{"compound": "cubic TmTl", "space_group": "Pm-3m, no. 221", "method": "PBEsol, fully quasi-harmonic", "PBEsol orientation-averaged coefficient of linear thermal expansion α at 300 K in the full quasiharmonic approximation [×10⁻⁶ K⁻¹]": 19.5}
{"compound": "rhombohedral LuAlF6", "space_group": "R-3, no. 148", "method": "G₀W₀@r²SCAN, before the exciton", "computed G₀W₀ quasiparticle gap (excitonic effects neglected) [eV]": 12.26}